KNa$_{4}$I$_{5}$ (Immm, no. 71), Cs-for-K substitution, 1 in 5
functional: PBEsol
energy of substitution: 0.20 eV

Cu$_{2}$CdSnS$_{2}$Se$_{2}$ (Fmm2, no. 42), P-for-Se substitution, 1 in 8
functional: HSE06
energy of substitution: 1.55 eV

ZnInGa3 (P1), Cd substituting for Zn, 1 in 5
functional: r2SCAN
energy of substitution: 0.19 eV

VW$_{2}$ (I4/mmm, no. 139), Ti-for-vanadium substitution, 1 in 9
functional: LDA
remark: doubtful: it includes the strain energy of another functional's geometry
energy of substitution: 0.17 eV

In$_{3}$GaBi$_{4}$ (P$\bar{4}$3m, no. 215), Ge-for-Ga substitution, 1 in 4
functional: HSE06
energy of substitution: 0.45 eV

Ti$_{4}$N$_{2}$PSb (P$\bar{6}$m2, no. 187), Se-for-P substitution, 1 in 4
functional: r2SCAN
energy of substitution: -0.06 eV

TiCo$_{4}$Cu (F$\bar{4}$3m, no. 216), Zn-for-Cu substitution, 1 in 4
functional: PBEsol
energy of substitution: -0.55 eV

VCo2Si3 (R3m), Mn substituting for Co (next to 5 Si and 3 V), 1 in 8
functional: MACE-MPA-0 (machine-learned potential)
energy of substitution: 0.53 eV

tavorite-type LiFeSO$_{4}$F, Nb-for-S substitution, 1 in 4
functional: r2SCAN
energy of substitution: -4.29 eV

laitakarite (Bi$_{4}$Se$_{3}$), Na-for-Bi substitution (6-fold site), 1 in 16
functional: SCAN+rVV10
energy of substitution: -1.51 eV

NiAs-type SnCu, Pt-for-Cu substitution, 1 in 16
functional: r2SCAN
energy of substitution: -1.31 eV

Sb$_{2}$Se$_{3}$ (P2$_{1}$/m, no. 11), Br-for-Se substitution (site 3 of 3), 1 in 24
functional: r2SCAN
remark: doubtful: the cells may differ in a second way, such as a distortion that only some of them made, so their differences needn't come from the stated change
energy of substitution: -0.49 eV

MgCd$_{6}$Se$_{3}$Te$_{4}$ (R3m, no. 160), In-for-Cd substitution (site 5 of 6), 1 in 18
functional: WC
remark: doubtful: it includes the strain energy of another functional's geometry
energy of substitution: 0.52 eV

Ca$_{3}$SnF$_{2}$ (Cmcm, no. 63), Ag-for-Ca substitution (4-fold site), 1 in 12
functional: HSE06
remark: doubtful: it includes the strain energy of another functional's geometry
energy of substitution: 2.77 eV

ErMn$_{2}$Si$_{2}$ (I4/mmm, no. 139), Hf-for-Er substitution, 1 in 5
functional: PBEsol
energy of substitution: -0.07 eV

PdSe$_{2}$ (Pa$\bar{3}$, no. 205), Nb-for-Pd substitution, 1 in 8
functional: PBEsol
remark: doubtful
energy of substitution: -0.61 eV

Sc$_{12}$TiAl$_{3}$ (P4/mmm, no. 123), La-for-Sc substitution (site 1 of 5), 1 in 24
functional: SG4
energy of substitution: 0.30 eV

C15 NbCr2 (Fd-3m), Cd substituting for Nb, 1 in 8
functional: vdW-DF-cx
remark: doubtful: it includes the strain energy of another functional's geometry
energy of substitution: 1.12 eV

Sc$_{2}$CuSi$_{3}$ (Fmmm, no. 69), Zn-for-Cu substitution, 1 in 6
functional: PET-OMAD-S (machine-learned potential)
energy of substitution: 0.70 eV

hexagonal GeSb$_{4}$Te$_{7}$ (P$\bar{3}$m1, no. 164), Se-for-Sb substitution (site 1 of 2), 1 in 16
functional: PET-OMat-S (machine-learned potential)
remark: doubtful: it includes the strain energy of another functional's geometry
energy of substitution: 1.02 eV

SrYZn$_{2}$Ga$_{2}$ (C2/m, no. 12), La-for-Sr substitution, 1 in 4
functional: SevenNet-0 (machine-learned potential)
energy of substitution: -0.32 eV

Sr$_{2}$Cu$_{3}$InGe$_{4}$ (P$\bar{4}$m2, no. 115), Hg-for-In substitution, 1 in 4
functional: PBEsol
energy of substitution: 0.18 eV

TiS (P-6m2), Sc substituting for Ti, 1 in 18
functional: SG4
remark: doubtful: it includes the strain energy of another functional's geometry
energy of substitution: -0.09 eV

Cr$_{23}$C$_{6}$ (Fm$\bar{3}$m, no. 225), Re-for-Cr substitution (12-fold site), 1 in 23
functional: MS-B86bl
energy of substitution: 0.36 eV